Task: estimate the MS2 result for YbLiTe2 (Fd-3m) (remark: doubtful: it includes the strain energy of another functional's geometry).
Answer: E − E(R-3m ordering) 0.140 meV atom⁻¹

Q: What does HSE06 give for AgTi (Imma) (remark: doubtful: it includes the strain energy of another functional's geometry)?
A: The E − E(R-3m ordering) is -106.6 meV atom⁻¹.

Task: estimate the HSE06 result for BiAu2AgBa4 (R3m) (R3m order with 50% unlike pairs) (remark: doubtful: it includes the strain energy of another functional's geometry).
Answer: E − E(R-3m ordering) 0.815 meV atom⁻¹

Q: What does PET-MAD-S 1.6 (machine-learned potential) give for Sb2AsTe (C2/m) (P2/m order with 50% unlike pairs) (remark: doubtful: a label or description may not fit the structure that was computed)?
A: The E − E(R-3m ordering) is -0.301 meV atom⁻¹.

Q: What does RPA@r²SCAN give for HfCaN2 (R-3m) (P2/m order)?
A: The E − E(R-3m ordering) is -0.184 meV atom⁻¹.

Q: What does PBEsol give for AgInSe2 (Fd-3m)?
A: The E − E(R-3m ordering) is 0.190 meV atom⁻¹.

Task: estimate the PBEsol result for PdAu (Imma).
Answer: E − E(R-3m ordering) -8.733 meV atom⁻¹